* ScY$_{3}$ in Pmm2, #25: DFT-r2SCAN plasma frequency 2.65 eV, rms Fermi velocity 3.07 ×10⁵ m/s, resistivity times mean free path 22.7 ×10⁻¹⁶ Ω m², lowest plasma frequency 2.11 eV, highest plasma frequency 3.27 eV, resistivity times mean free path along best axis 15.8 ×10⁻¹⁶ Ω m²
* Ni$_{3}$Tm$_{2}$B$_{6}$ in Cmmm, #65: DFT-r2SCAN (remark: 4f levels left out) computed band gap 0.00 eV
* AlTi$_{4}$N$_{2}$ in Cmcm, #63: DFT-r2SCAN quadrupole coupling size (N) 0.382 MHz, highest NQR line (N) 0.325 MHz
* ZrCrPt6 in P4/mmm: DFT-r2SCAN field gradient Vzz (Zr) -0.96 ×10²¹ V/m², field gradient's asymmetry (Zr) 0.00, quadrupole coupling size (Zr) 4.07 MHz, highest NQR line (Zr) 1.22 MHz, field gradient Vzz (Cr) -2.04 ×10²¹ V/m², field gradient's asymmetry (Cr) 0.00
* Zn$_{6}$La$_{5}$Sr in Cmmm, #65: DFT-r2SCAN magnetic moment 0.07 μB per atom
* Zr$_{2}$CBi$_{2}$ in R-3m, #166: r2SCAN+rVV10 shear modulus 23.8 GPa, Young's modulus 62.9 GPa, Poisson ratio 0.32, density 8.98 g/cm³, hydrostatic bulk modulus 48.0 GPa, universal anisotropy index 12
* ZnRb$_{2}$P$_{2}$Se$_{6}$ in P-1, #2: r2SCAN+rVV10 field gradient Vzz (Zn) 2.47 ×10²¹ V/m², field gradient's asymmetry (Zn) 0.26, quadrupole coupling size (Zn) 7.29 MHz, highest NQR line (Zn) 2.16 MHz
* double perovskite IrNd$_{2}$LiO$_{6}$: DFT-r2SCAN electron effective mass 4.80 electron masses
* AlH3 in Fd-3m: DFT-r2SCAN elastic constant (C11) 76.5 GPa, elastic constant (C12) 18.4 GPa, elastic constant (C44) 39.2 GPa
* rhombohedral silver bismuth selenide: r2SCAN shifted to the HSE06 gap computed onset above band gap 0.67 eV, onset of direct absorption at 10 per μm 1.83 eV, direct absorption at 589 nm 23 per μm, efficiency of an ideal solar cell 0.5 μm thick by direct absorption 11.8 %
* CoAl6 in Cmcm: DFT-r2SCAN field gradient Vzz (Co) 1.45 ×10²¹ V/m², field gradient's asymmetry (Co) 0.85, quadrupole coupling size (Co) 14.7 MHz, highest NQR line (Co) 2.91 MHz
* Ti3RhAl2C in Fd-3m: DFT-r2SCAN permittivity at 633 nm (ε1) 0.40, permittivity at 633 nm (ε2) 17
* Cs₂ZnTe₂ in Ibam: r2SCAN+rVV10 electron density of states mass 3.8 m_e, effective density of conduction states at 300 K 1.8e+20 per cm³, distance to the next conduction band 0.24 eV, hole mass 1.6 m_e, hole density of states mass 4.8 m_e, effective density of valence states at 300 K 2.6e+20 per cm³
* Ag$_{4}$Ba$_{3}$As$_{4}$ in Immm, #71: r2SCAN+rVV10 elastic constant (C11) 107 GPa, elastic constant (C12) 52.0 GPa, elastic constant (C13) 32.7 GPa, elastic constant (C22) 95.6 GPa, elastic constant (C23) 28.0 GPa, elastic constant (C33) 121 GPa
* Sr$_{6}$Sb$_{2}$AsP in P2$_{1}$/c, #14: r2SCAN+rVV10 elastic constant (C46) -0.4 GPa
* La3Sb5O12 in I-43m: DFT-r2SCAN bulk modulus 58 GPa